With PET-MAD-S 1.6 (machine-learned potential), we obtain for Ga substituting for Cu in FrCuF3 (space group I4/mcm) (1 in 6) a substitutional energy of -3.72 eV.
With r²SCAN, we obtain for indium-site lead (site 2 of 2) in TlIn4I5 (space group C2/m, monoclinic) (substituted fraction x = 1/12) (remark: doubtful) a substitutional energy of 1.05 eV.